Ag(001) on YF3(111) (β-YF3 structure) by r²SCAN+rVV10 -> interface distance d_int 2.08 angstrom
BaHfN2(001) (P4/nmm)/Cs2Se3(010) (Cmc2_1) interface by r²SCAN+rVV10 -> W_sep 0.394 J m-2, closest atomic contact across the interface 3.27 angstrom, potential step due to the interface dipole -0.327 eV
monoclinic Co3Ir2 (space group C2/m, No. 12) by r2SCAN -> mean atomic volume 12.5 Å^3/atom
In(101)/Ti-terminated Ti2AlN(0001) stack by r²SCAN+rVV10 -> W_sep 3.00 J m-2, metal–substrate work of adhesion W_a (not exceeding 2σ_metal) 1.03 J m-2, contact angle 0 °, interface distance d_int 2.33 angstrom
Ba3V2O8(0001) (R-3m) covered by ZrSe2(0001) (P-3m1) by r²SCAN+rVV10 with HSE06 band edges -> band offset VBM(ZrSe2) − VBM(Ba3V2O8) 0.327 eV, band offset CBM(ZrSe2) − CBM(Ba3V2O8) -4.17 eV
RbTmO2(0001) (R-3m)/SnO2(101) (P4_2/mnm) interface by r²SCAN+rVV10 -> W_sep 0.629 J m-2, closest atomic contact across the interface 2.97 angstrom, potential step due to the interface dipole -4.11 eV
PtCoO2(01-12) (R-3m)/W(110) (Im-3m) interface, coincidence cell 2 by r²SCAN+rVV10 -> W_sep 3.65 J m-2, closest atomic contact across the interface 1.98 angstrom, ΔΦ (PtCoO2 relative to W) 0.0381 eV
K2HgO2(001) (I4/mmm) covered by Si(100) (Fd-3m) by r²SCAN+rVV10 with HSE06 band edges -> band offset VBM(Si) − VBM(K2HgO2) -0.125 eV, band offset CBM(Si) − CBM(K2HgO2) -2.30 eV